wurtzite BeSe [P63mc] | GFN1-xTB (tight binding) | energy relative to zinc blende: 9.82 meV/atom
GaP [#194] | DFT-r2SCAN (remark: doubtful: it includes the strain energy of another functional's geometry) | energy relative to zinc blende: 507.8 meV/atom
GaAs [#194] | DFT-PBE (remark: doubtful: it includes the strain energy of another functional's geometry) | energy relative to zinc blende: 355.6 meV/atom
4H-SiC, P63mc starting geometry (form 1) | revTPSS | energy relative to zinc blende: -1.00 meV/atom
AlSb [#119] | DFT (LDA) (remark: doubtful: it includes the strain energy of another functional's geometry) | energy relative to zinc blende: 189.9 meV/atom
wurtzite CdS [P63mc] | DFT (LDA) (remark: doubtful: it includes the strain energy of another functional's geometry) | energy relative to zinc blende: -0.93 meV/atom
CdTe [P63/mmc] | DFT-r2SCAN (remark: doubtful: it includes the strain energy of another functional's geometry) | energy relative to zinc blende: 195.9 meV/atom
AlN [Fm-3m] | DFT-PBEsol | energy relative to zinc blende: 77.93 meV/atom